| compound | space group | case | functional | remark | result |
|---|---|---|---|---|---|
| AbC/AbC-stacked ZrSSe over HfSe2 (Se, Zr and S planes from the bottom up) | - | stacking notation starts at the bottom, capitals mark anions, common in-plane lattice imposed on the layers | rev-vdW-DF2 | not checked against measurements | potential step (top vacuum minus bottom vacuum) -7.3 mV; interlayer shear mode (SM) frequency for rigid layers 18.4 cm⁻¹; interlayer breathing frequency ω_LB in the rigid-layer model 33.1 cm⁻¹ |
| clean (-111) face of ZrO2 in the monoclinic phase | - | surface Zr atom (bonded to 6 O, and to C of the adsorbate; 1.4 Å below the adsorbate-free surface's top heavy atom) beside intact adsorbed GaMe3, θ = 0.75 nm⁻² | r2SCAN ΔSCF on r2SCAN+rVV10 geometries | its lab check passed, but had no case like this; its calibration, in a metal, may not carry over; less sure for a transition metal in a compound | BE(Zr 3d5/2) relative to E_vac of the surface prior to adsorption (single-line experimental calibration) 186.92 eV |
| α-alumina | No. 167 | Zn–Zn complex (Zn_Al–Zn_Al), charge 0, spin 1, about Ci symmetry, nucleus: O with 3 Al at 1.85 to 1.93 Å and 1 Zn at 2.10 Å, 2.51 Å from the atom with the most spin, mean of 2 alike | DD-PBE0 on HSE06 geometries | HSE06, which gave the structure, may spread the hole too far | isotropic hyperfine interaction with the oxygen-17 nucleus -6.23 MHz; electron–nuclear dipolar coupling constant T for ¹⁷O (A∥ = A_iso + 2T) -5.36 MHz; e²qQ/h for ¹⁷O 3.09 MHz; net spin within the atom's Voronoi cell 0.064 electrons |
| a bilayer of MoSiGeN4 (N-Si-N-Mo-N-Ge-N from the bottom) on MoSiGeN4 (N-Ge-N-Mo-N-Si-N from the bottom) in AbBcBbA BaAcAaB stacking | - | sites lettered from the bottom, anions in capitals | optB86b-vdW | not checked against measurements | vacuum-aligned VBM (upper-side vacuum) -5.860 eV; CBM energy referenced to the top-surface vacuum level -4.541 eV |